cubic Hf$_{4}$CB$_{3}$ [No. 221] by MS0 → density of states within about 0.2 eV of the Fermi energy 0.401 states/eV per atom